Calculated properties

Calculations on RbMnCl3 [P4/mbm] (spins up-up-down) with r²SCAN yield a calculated VBM–CBM gap of 2.1 eV.
With WC, we obtain for cubic NaLaRuH6 [F-43m, #216] a calculated VBM–CBM gap of 2.2 eV.
With HSE, we obtain for monoclinic Zn2GeAs3 [Cm, #8] (on the lattice of Zn2SnAs3) a calculated VBM–CBM gap of 0.0 eV.
With r²SCAN, we obtain for orthorhombic MoS3 [Imma, #74] a calculated VBM–CBM gap of 0.0 eV.
With GGA-PBEsol, we obtain for monoclinic Ag2CdGeSe3Te [Cm, #8] (+1% uniaxial strain along [100]) a calculated VBM–CBM gap of 0.0 eV.
Calculations on orthorhombic CdBe3S3Se [Pmm2, #25] with B3PW91 yield a calculated VBM–CBM gap of 4.0 eV.
Calculations on cubic Ta3VC4 [Pm-3m, #221] (-0.8% uniaxial strain along [001]) with PBEsol+DMFT yield a calculated VBM–CBM gap of 0.0 eV.
Calculations on rhombohedral NaFeF6 [R-3, #148] with GGA-PBEsol yield a calculated VBM–CBM gap of 1.4 eV.
Calculations on monoclinic ordered GeSe0.25Te0.75 [Cm, #8] (-3.6% biaxial strain in the (001) plane, other dimensions held) with HSE yield a calculated VBM–CBM gap of 0.5 eV.
Calculations on hexagonal NaTe [P63/mmc, #194] (at 0.5 GPa) with AM05 (remark: doubtful: the cell's symmetry or starting geometry may have kept it from a lower structure) yield a calculated VBM–CBM gap of 0.0 eV.
With HSE, we obtain for tetragonal Rb2CaF2I2 [I4/mmm, #139] a calculated VBM–CBM gap of 5.2 eV.
Calculations on tetragonal IrMn2Al3 [P4/mmm, #123] with WC yield a calculated VBM–CBM gap of 0.0 eV.
With HSE, we obtain for A15 Fe [Pm-3n] a calculated VBM–CBM gap of 0.0 eV. As measured, Fe (Im-3m) has a band gap of 0 eV (a metal, no gap).
Calculations on Cd4OS3 [Pmn21] (-3% uniaxial strain along [100]) with GGA-PBEsol yield a calculated VBM–CBM gap of 0.5 eV.
Calculations on Li2Au2SeS [C2/m] (+1% biaxial strain in the (010) plane, other dimensions held) with PBE0 yield a calculated VBM–CBM gap of 2.7 eV.
With B3PW91, we obtain for rhombohedral Ga3AlN3P [R3m, #160] (-0.5% biaxial strain in the (0001) plane) a calculated VBM–CBM gap of 1.3 eV.